First-principles data

| Formula | Symmetry | System | Theory | Remark | Result |
|---|---|---|---|---|---|
| SiC | C2/m, #12 | under uniaxial strain of -3.6% in the [100] direction | PBE0 | - | strain energy 19.97 meV per atom; uniaxial tensile stress (negative in compression) -16.65 GPa |
| CdHgZn3S5 | R3m, #160 | - | r2SCAN+D3(BJ)-ATM+SOC | - | formation energy -0.8 eV per atom |
| CaMnBr6 | C2, #5 | - | r2SCAN+rVV10 | doubtful | harmonic mean of the directional hole effective masses 1.189 m0 |
| Ir2Ag3 | R-3m, #166 | - | LDA | doubtful: it includes the strain energy of another functional's geometry | formation energy 0.3 eV per atom |